| Compound | System | Method | Remark | Result |
|---|---|---|---|---|
| F/Mo(110) with 21.5 F atoms nm⁻² adsorbed on the originally clean surface | reaction F(g) → F(surface), 0.84 nm² surface cell | RPBE//r2SCAN+rVV10 | r2SCAN+rVV10 missed its lab check; a rebuilt layer, which a real surface needn't reach | mean reaction energy (from zero up to this coverage) -4.21 eV |
| polar orthorhombic (Pca21) HfO2 with Ti on 12.5% of the cation sites | (111) film at +2% biaxial strain, one quasi-random Hf28Ti4O64 cell | r2SCAN+rVV10 | not checked against measurements | mean static permittivity (at fixed strain) 32.0; static permittivity normal to the film (at fixed strain) 31.0; mean optical permittivity 4.94; static permittivity along the long axis a (at fixed strain) 23.2; static permittivity along b (at fixed strain) 33.8; static permittivity along the polar axis c (at fixed strain) 39.1 |
| hexagonal La2O3(0001) surface with a hydroxyl density of 10.0 OH/nm² | reaction BuSH → SBu* + H* (by S-H scission; BuSH = butanethiol), 1.20 nm² supercell | optB88-vdW//r2SCAN+rVV10 | not checked against measurements; the slab has a lower form; the surface has many forms, and lower ones may exist | reaction energy (from the separated reactants to the adsorbed products) -1.22 eV |
| gas-phase reaction MoFCl5 → MoCl5 + F | - | ωB97M-V//PBE0-D3(BJ) | - | bond dissociation enthalpy at 298 K 244.1 kJ/mol; Gibbs energy of reaction at 298 K and 1 bar 201 kJ/mol; Gibbs energy of reaction at 500 K and 1 bar 172 kJ/mol; Gibbs energy of reaction at 700 K and 1 bar 142 kJ/mol |